Compound  System  Theory  Remark  ¹⁷O quadrupolar coupling constant C_Q [MHz]  Asymmetry parameter η of the electric field gradient tensor
InGaZnO4 (amorphous)  O atom (bonded to 1 Ga and 2 Zn; 2.98 Å from the defect) at an O vacancy holding one H (charge -1; as H on metal; the missing O was bonded to 2 In, 1 Ga and 1 Zn; nearest metals Zn at 1.6 Å, Ga at 2.2 Å, In at 2.4 Å, Ga at 3.1 Å and In at 3.3 Å)  r²SCAN  such values missed their lab check; a learned potential made the glass; metals trap two of the electrons, and in HSE06 such forms are almost never as stable as charge +1  5.22  0.56